First-principles data

DFT (PBE) gives a neutral molybdenum-on-tantalum antisite (site 1 of 2) in Ta$_{2}$WMoS$_{8}$ [Pmm2] (24-site supercell, all Δμ = 0 relative to the elemental phases) (remark: doubtful: it includes the strain energy of another functional's geometry) a formation enthalpy of 0.41 eV.

DFT (PBEsol) gives the neutral rhodium vacancy in CuRh$_{2}$Se$_{4}$ [I4$_{1}$/amd] (28-site supercell, all Δμ = 0 relative to the elemental phases) a formation enthalpy of 2.21 eV.

PET-OMat-S+D3(BJ) (machine-learned potential) gives neutral interstitial hydrogen in Pb$_{2}$AlNbO$_{6}$ [Pm] (30-site supercell, all Δμ = 0 relative to the elemental phases) a formation enthalpy of 0.75 eV.

PBEsol+D3 predicts that the neutral carbon vacancy (site 4 of 4) in Si$_{2}$C$_{3}$ [I-4m2] (50-atom host supercell, C-rich regime) (remark: doubtful: it includes the strain energy of another functional's geometry) has a formation enthalpy of 3.28 eV.